Computed values

- Rb2ZnGeS4 (space group I-42m): rSCAN computed bandgap energy 2.97 eV
- Cu3Au-type AuAg3: rVV10 lowest Γ-point phonon frequency excluding acoustic modes (imaginary reported as negative) 91.24 cm^-1
- BaSrBi2S5 (space group Cm), +1.2% shear strain between [100] and [010]: DD-r²SCANH computed minimum vertical band gap 2.255 eV
- BeZnCd4Se6 (space group Cm), on the lattice of BeZnCd4S6: DFT (PBEsol) lowest Γ-point phonon frequency excluding acoustic modes (imaginary reported as negative) 15.85 cm^-1, average ε∞ 7.221, zero-frequency electronic refractive index (directional average) 2.687
- ZrSn6 (space group Fm-3m), on the lattice of ZrIn6: rSCAN (remark: doubtful: the k-mesh, or the interpolation on it, may be too coarse) average DOS within approximately ±0.2 eV of the Fermi level 0.626 states/eV per atom
- ScMoFe4 (space group F-43m): r2SCAN meta-GGA (remark: doubtful) atomic volume 13.7 A^3/atom
- hexagonal Gd2O3 (space group P-3m1), -1.2% biaxial strain in the (10-10) plane: DFT (PBEsol) c 5.764 angstrom, ρ 8.772 g/cm^3, ⟨dNN⟩ 2.289 angstrom, shortest O nearest-neighbour distance 2.227 angstrom, distance from O to its farthest first-shell neighbor 2.637 angstrom, strain perpendicular to the (10-10) plane 1.530 % [experimental value: unstrained Gd2O3 (Ia-3): density 7630 kg/m³]
- MnCoTe (space group F-43m), -3% uniaxial strain along [111]: DFT (PBEsol) atomic volume 15.8 A^3/atom
- Rb3Al2GaBi3H3 (space group R3), +2% uniaxial strain along [1-100]: HSE06 hybrid DFT atomic volume 28.5 A^3/atom
- Mg2SrO3 (space group P-3m1): HSE06 hybrid DFT computed bandgap energy 4.80 eV
- B2AsP (space group P3m1), 2 + 2 superlattice: HSE06 hybrid DFT computed bandgap energy 1.64 eV
- ordered AgAl0.5Ga0.5S2 (space group I-4): HSE06 hybrid DFT formation energy -0.76 eV per atom
- Cd4Zn2S3Se3 (space group P3m1): DFT-LDA (remark: without LO-TO splitting) maximum zone-center phonon frequency (no LO-TO splitting) 332 cm^-1
- SrAl2S4 (space group Cccm), on the lattice of SrAl2Se4: HSE12 computed minimum vertical band gap 4.765 eV
- beta-GaS (space group P63/mmc), +2.25% shear strain between [1-100] and [11-20]: HSE06+D3 computed minimum vertical band gap 2.804 eV, strain energy 1.543 meV atom⁻¹, shear stress 1.009 GPa [experimental value: unstrained GaS (hexagonal layered, P63/mmc): smallest direct gap 3.1 eV]
- Cd2Sn2As2BiSb (space group C2), +2.4% uniaxial strain along [100], other dimensions held: r2SCAN meta-GGA computed bandgap energy 0.00 eV
- MgTiIrAl (space group F-43m): DFT (PBEsol) (remark: doubtful) average ε∞ 21.09, zero-frequency electronic refractive index (directional average) 4.592
- ordered Zr0.75Ti0.25TaSi (space group I4mm): HSE06 hybrid DFT average DOS within approximately ±0.4 eV of the Fermi level 0.327 states/eV per atom, maximum zone-centre vibrational frequency of the computational cell 377.9 cm^-1, alloy formation enthalpy from the P4/nmm parent compounds ZrTaSi and TiTaSi 13.48 meV atom⁻¹
- Zr2PdN (space group P6_3/mmc): r2SCAN meta-GGA ρ 7.992 g/cm^3, ⟨dNN⟩ 2.421 angstrom, lattice parameter a 3.238 angstrom, c 13.86 angstrom, average Zr-site bond length (3 nearest neighbors) 2.273 angstrom
- LuZrTi2P2 (space group I4mm), +1.5% biaxial strain in the (001) plane: r2SCAN meta-GGA lowest Γ-point phonon frequency excluding acoustic modes (imaginary reported as negative) 123.3 cm^-1
- Y4AsP2Te (space group Cmmm), on the lattice of Sc4AsP2Te: r2SCAN meta-GGA average DOS within approximately ±0.2 eV of the Fermi level 0.175 states/eV per atom
- CaMn2P2 (space group P-3m1): HISS (remark: doubtful) atomic volume 21.2 A^3/atom
- rock-salt InP (space group Fm-3m), -1.5% uniaxial strain along [111]: DFT (PBEsol) average DOS within approximately ±0.2 eV of the Fermi level 0.524 states/eV per atom, Fermi velocity averaged over the Fermi surface 7.473 10⁵ m/s, strain energy 1.378 meV atom⁻¹, σ_uniaxial (tensile > 0) -1.386 GPa
- Sr2RuTlO6 (space group Fm-3m): HSE06 hybrid DFT (remark: not the ground state) computed bandgap energy 1.79 eV